Computed values

| crystal | space group | case | theory | median free path (heat carriers) [nm] | median speed (heat carriers) [km/s] | median lifetime (heat carriers) [ps] |
|---|---|---|---|---|---|---|
| Ba3Sc2O5Te | P4/mmm | at 300 K | r²SCAN | 17 | 2.5 | 9.1 |
| Ba2SeS | R-3m | at 300 K | r2SCAN+rVV10 | 33 | 1.9 | 17 |